Computed values

With optB88-vdW on rev-vdW-DF2 geometries, we obtain for an ordered monolayer of the phosphonic acid C2H7O3P (R-PO(OH)2 → RPO3H* + ½ H2, R = ethyl) on bare Ni(111) substrate (3.85 molecules/nm², 1 per cell) (remark: not checked against measurements; uncertain by about 0.2 μB) an adsorption-induced change in the spin magnetic moment of the ferromagnetic slab of 0.2 μB per molecule.